Task: estimate the r²SCAN result for interstitial La at the Frank partial of interstitial type in Si (Fd-3m) (Burgers vector 1/3⟨111⟩, line along ⟨110⟩, fault plane (111), core structure: 5/7 ring, with every atom fourfold, one defect per 15.4 Å of line) (remark: this method missed its lab check).
Answer: binding energy to the dislocation in charge state +1 (positive = attractive) 3.73 eV and binding energy to the dislocation in charge state 0 (positive = attractive) 3.76 eV

Q: What does dielectric-dependent r2SCAN hybrid on r2SCAN geometries give for the Si vacancy at the Si-core 90° Shockley partial in the basal plane of SiC (P6_3mc) (4H polytype, Burgers vector 1/3⟨1-100⟩, line along ⟨11-20⟩, glide plane (0001), core structure: glide set, with the double-period reconstruction, one defect per 12.3 Å of line) (remark: the same calculation in r2SCAN missed its lab check in Si; a neighbour fills the vacancy at the core or in the bulk)?
A: The binding energy to the dislocation in charge state +1 (positive = attractive) is 3.54 eV.